r2SCAN-D4//ωB97X-D3(BJ) run on the gas-phase dissociative electron attachment e⁻ + NbO(NH2) → NbO⁻ + NH2 (remark: not checked against measurements) finished: thermochemical threshold E_th(0 K) = 2.68 eV
CCSD(T)//ωB97X-D3(BJ) run on gas-phase dissociative electron attachment e⁻ + B(allyl)Cl2 → BCl2 + allyl⁻ (remark: not checked against measurements) finished: thermochemical threshold E_th(0 K) = 3.35 eV